First-principles data

AgAlTeSe (space group I2₁2₁2₁)
functional: rSCAN
remark: doubtful: it includes the strain energy of another functional's geometry
mixing enthalpy with respect to P4̄m2 AgAlSe₂ and P4̄m2 AgAlTe₂: 8.195 meV atom⁻¹